[DFT (r2SCAN)] YBaBSe4 [P2_1/m], substitutional Sr impurity at the Ba site (SrBa), 1 in 8: substitution energy = 0.4 eV